First-principles data

At the HISS level, As substituting for O (As_O) in m-HfO2 (O site with Hf coordination number 3 and average bond distance 2.08 Å, supercell moment 0 μB for charge +3, 1 μB for charge +2, metastable atomic arrangement for charge +3) (remark: it has rearranged away from the named sites; one charge is never the lowest (negative U); such values missed their lab check) shows a 0 K emission peak width (FWHM) for capture of a CBM electron by the +3 charge state of 0.45 eV.